First-principles data

## Y2Cu5Al5 [Pmmm]
r2SCAN results
CIE 1976 lightness: 78
redness (a*): 0.00
yellowness (b*): -1
chroma C*: 1

## RuRhGaSn [#216]
r2SCAN results
CIE 1976 lightness: 79
redness (a*): -11
yellowness (b*): 12
chroma C*: 17

## LaIrBN [#129]
r2SCAN results
CIE 1976 lightness: 68
redness (a*): -2
yellowness (b*): 0.00
chroma C*: 2

## Y$_{4}$AuSe$_{2}$S [#10]
r2SCAN results
CIE 1976 lightness: 67
redness (a*): 0.00
yellowness (b*): 7
chroma C*: 7

## Ag$_{2}$ZnAl$_{3}$ [#123]
r2SCAN results
CIE 1976 lightness: 91
redness (a*): -1
yellowness (b*): 2
chroma C*: 3

## SrAgGa$_{4}$ [#63]
r2SCAN results
CIE 1976 lightness: 89
redness (a*): -1
yellowness (b*): 3
chroma C*: 3

## CaAu$_{4}$Zn$_{2}$ [#139]
r2SCAN results
CIE 1976 lightness: 87
redness (a*): 0.00
yellowness (b*): 4
chroma C*: 4

## TaW$_{3}$ [#123]
r2SCAN results
CIE 1976 lightness: 78
redness (a*): 3
yellowness (b*): 2
chroma C*: 3

## rock-salt europium(II) selenide
r2SCAN+rVV10 results
CIE 1976 lightness: 47
redness (a*): 0.00
yellowness (b*): -4
chroma C*: 4

## Rh$_{2}$ZnSn$_{2}$ [#127]
r2SCAN results
CIE 1976 lightness: 76
redness (a*): 1
yellowness (b*): 11
chroma C*: 11

## YNi$_{2}$CuGa$_{4}$ [#166]
r2SCAN results
CIE 1976 lightness: 72
redness (a*): 3
yellowness (b*): -2
chroma C*: 4

## LaTa$_{2}$Ru$_{3}$ [#123]
r2SCAN results
CIE 1976 lightness: 79
redness (a*): 2
yellowness (b*): 1
chroma C*: 2

## LaSn$_{3}$ (lanthanum tristannide) [#194]
r2SCAN results
CIE 1976 lightness: 85
redness (a*): 2
yellowness (b*): 3
chroma C*: 3

## MgPt$_{12}$In$_{3}$ [#123]
r2SCAN results
CIE 1976 lightness: 86
redness (a*): -4
yellowness (b*): 5
chroma C*: 6

## BiHfSe [C2/m]
r2SCAN+rVV10 results
CIE 1976 lightness: 73
redness (a*): 1
yellowness (b*): 4
chroma C*: 4

## Ho2Ni2Sn [P4/mbm]
r2SCAN results
CIE 1976 lightness: 78
redness (a*): 2
yellowness (b*): 2
chroma C*: 3

## Sc$_{4}$Ir$_{7}$Ga$_{6}$ [#229]
r2SCAN results
CIE 1976 lightness: 74
redness (a*): -2
yellowness (b*): -11
chroma C*: 11

## Sc$_{3}$S$_{2}$ [#166]
r2SCAN results
CIE 1976 lightness: 76
redness (a*): 4
yellowness (b*): 19
chroma C*: 19

## ThRhSiH [#129]
r2SCAN results
CIE 1976 lightness: 74
redness (a*): 0.00
yellowness (b*): 0.00
chroma C*: 1

## BaRhIrAs2 [I-4m2]
r2SCAN results
CIE 1976 lightness: 68
redness (a*): 2
yellowness (b*): 2
chroma C*: 3

## Pd2Au5In [Pbam]
r2SCAN results
CIE 1976 lightness: 80
redness (a*): 3
yellowness (b*): 5
chroma C*: 6

## CaCu$_{8}$As$_{4}$ [#87]
r2SCAN results
CIE 1976 lightness: 74
redness (a*): -2
yellowness (b*): 1
chroma C*: 2

## Ti$_{5}$Pd$_{5}$Pt$_{2}$ [#12]
r2SCAN results
CIE 1976 lightness: 78
redness (a*): 1
yellowness (b*): -1
chroma C*: 1

## LiEuGe$_{2}$ [#62]
r2SCAN results
CIE 1976 lightness: 68
redness (a*): -2
yellowness (b*): -2
chroma C*: 3